Simulation summary

GaN, Mn_Ga-V_Ga associate, overall spin moment 3 μB when the defect charge is -2, 4 μB when it is -3 / r2SCAN / mass-weighted displacement ΔQ between charge states -2 and -3: 1.57 amu^½ Å / maximum ionic displacement between the -2 and -3 charge states: 0.16 Å
interstitial H near the interface of pseudomorphic Si0.75Ge0.25 on Si(001), 1.3 Å into the Si0.75Ge0.25 from interface 1, bonded to 2 Si at charge +1, bonded to 1 Si at charge -1 / HSE06 (remark: one site in one model; its depth differs with its charge; this method missed its lab check; includes rebonding) / mass-weighted displacement ΔQ between charge states +1 and -1: 4.9 amu^½ Å